{"formula": "monoclinic Cd6Se5Te", "sg": "Cm", "case": "under biaxial strain of -1.6% in the (100) plane", "xc": "LDA", "maximum first-shell bond length around tellurium [angstrom]": 2.753, "out-of-plane strain normal to (100) [%]": 1.852}
{"formula": "orthorhombic ordered Mg0.25Cd0.5Zn0.125Hg0.125Te", "sg": "Imm2", "case": "under biaxial strain of +1% in the (001) plane", "xc": "GGA-PBE", "maximum first-shell bond length around tellurium [angstrom]": 2.887, "out-of-plane strain normal to (001) [%]": -1.284}
{"formula": "ZrSnTe4", "sg": "P2/m", "case": "+1% uniaxial strain along [001]", "xc": "PBE+D3(BJ)", "maximum first-shell bond length around tellurium [angstrom]": 3.060, "average transverse strain [%]": -0.354}
{"formula": "monoclinic ordered Zn0.5Hg0.5Se0.75Te0.25", "sg": "Pm", "case": "under uniaxial strain of +1.2% in the [100] direction", "xc": "GGA-PBEsol", "maximum first-shell bond length around tellurium [angstrom]": 2.757, "average transverse strain [%]": -0.383}